Calculated properties

crystal  system  method  remark  core-level C 1s binding energy (from the vacuum level of the adsorbate-free surface, calibrated to one measured line) [eV]
hydroxylated m-HfO2(001) slab with 7.6 bridge-bonded OH per nm² of surface  C atom (bonded to H, 2 C and Hf) of intact adsorbed HfCp(NMe2)3, 0.95 nm⁻² coverage  PBEsol ΔSCF on r²SCAN+rVV10 geometries  its lab check passed, but had no case like this; partly dissociated, with a bond stretched by over 18%; at best metastable, as a reacted form is lower  288.70
(101)-oriented α-cristobalite SiO2 with a single-silanol surface concentration of 4.9 × 10¹⁴ cm⁻²  C atom (in C4H11N2Sb; bonded to 3 H and N; C-N 1.47 Å; one of 2 alike) of the adsorbed product of the step O-Sb(NMe2)2* + H → O-Sb(NMe2)(NMeCH2)* + H2 (earlier: Sb(NMe2)3 binds at O-H and loses NMe2 as HNMe2), 0.61 nm⁻² coverage  HSE06 ΔSCF on r²SCAN+rVV10 geometries  its lab check passed, but had no case like this; the product may have lower forms; less sure, as electrons probably drifted into a level that the hole pulls down  291.25